Calculated properties

Crystal  Space group  Case  Functional  Remark  Density of states within about 0.4 eV of the Fermi level [states/eV per atom]
Ta3TiC4  Pm-3m  Zr substituting for Ti, 1 in 4  DFT-PBE  doubtful  0.327